Simulation summary

crystal & symmetry & system & functional & remark & result \\
\hline
(110)-oriented Br6Cs2NaTi surface & Fm-3m & 7.7 Å film & r²SCAN & doubtful: the reference from which the result counts may be unsound & surface energy γ 0.15 J/m2 \\
TaNiCu & P-6m2 & - & HSEsol & - & computed electronic band gap 0.00 eV \\
(001)-oriented Au3In2Pd4 surface & C2/m & 8.3 Å film & SevenNet-l3i5 (machine-learned potential) & - & surface energy γ 1.05 J/m2 \\
UNI & P4/nmm & - & MACE-MPA-0 (machine-learned potential) & doubtful: it includes the strain energy of another functional's geometry & formation energy per atom -1.41 eV per atom \\
(10-10)-oriented Hf6Ti2Zr surface & P6/mmm & 8.4 Å film & GGA-PBEsol & - & work function φ 3.39 eV \\
Sr2SiO4 (distrontium silicate) & Fddd & (001) surface, 9.7 Å film & HISS & - & CBM depth below vacuum 1.75 eV \\
ScIn3GaN5 & Imm2 & (100) surface, 3.4 Å film & r2SCAN+D3(BJ)-ATM & doubtful: the cells may differ in a second way, such as a distortion that only some of them made, so their differences needn't come from the stated change & surface energy γ 1.25 J/m2 \\
CsAuF6 & R-3m & (11-20) surface, 8.1 Å film & TM & - & CBM depth below vacuum 5.99 eV \\
tetragonal silver indium disulfide & - & Ir(In), 1 in 8 & LDA & doubtful: the moment doesn't fit the electron count, so bands are partly filled on this k-mesh & net spin magnetic moment per cell 0.889 μ_B; maximum local spin moment 0.398 μ_B \\
I6K2ScTl & R3 & neutral Tl(I) (site 1 of 2), 30-atom cell & r²SCAN & - & net spin magnetic moment per cell 0.000 μ_B; maximum local spin moment 0.237 μ_B \\
La2LiO6Ru & P21/c & neutral Vac(La), 40-atom cell & GGA-PBEsol & not the ground state & net spin magnetic moment per cell 9 μ_B; maximum local spin moment 1.183 μ_B \\
Cl2SSr2 & C2/m & - & vdW-DF-C09 & - & G_H 14.52 GPa; E_VRH 37.12 GPa; c11 63.47 GPa; c12 19.68 GPa; c13 17.81 GPa; c33 30.32 GPa \\
Mo3TaW4 & Pmmm & - & r²SCAN & - & density of states N(E) averaged over approximately E_F ± 0.4 eV 0.418 states/eV per atom \\
(010)-oriented CuSc3 surface & Immm & 4.8 Å film & r2SCAN+D3(BJ) & - & surface energy γ 1.43 J/m2 \\
Re4Al11 & P-1 & neutral C interstitial, 30-atom cell, Re-rich & TM & doubtful: it includes the strain energy of another functional's geometry & formation energy 1.34 eV \\
CoNi4Rh4 & I4/mmm & - & PET-OMat-S (machine-learned potential) & - & formation energy per atom 0.04 eV per atom \\
(001)-oriented Co8Cu surface & I4/mmm & 5.2 Å film & r²SCAN & - & avg. NN distance r_NN 2.445 Å; film thickness measured between the outermost atomic centers 3.648 Å; shortest interatomic distance d_min 2.427 Å \\
(11-20)-oriented ordered InP0.5As0.5 surface & P-6m2 & 9.7 Å film & PET-MAD-S 1.6 (machine-learned potential) & - & surface energy γ 0.53 J/m2 \\
Au2Pd9Pt & P4/mmm & neutral Vac(Pd) (site 1 of 4), 24-atom cell & r2SCAN+SOC & - & density of states N(E) averaged over approximately E_F ± 0.4 eV 1.305 states/eV per atom \\
AuBiNi & F-43m & Zn(Ni), 1 in 8 & GGA-PBEsol & - & substitutional energy 0.05 eV \\
PtCuAl & - & (110) film, about 8 Å thick, with Ag for the outermost Cu & r²SCAN & - & work function φ 4.31 eV \\
Zr2NbPd & P4/mmm & - & PET-OMAD-S (machine-learned potential) & - & lowest optical-branch frequency at the BZ center (negative for an imaginary mode) 112.2 cm⁻¹ \\
Al3Ni4Zn & P4/mmm & - & GGA-PBEsol & - & density of states N(E) averaged over approximately E_F ± 0.4 eV 0.476 states/eV per atom \\
AlBaGe & P-6m2 & - & GGA-PBEsol & - & density of states N(E) averaged over approximately E_F ± 0.4 eV 0.525 states/eV per atom \\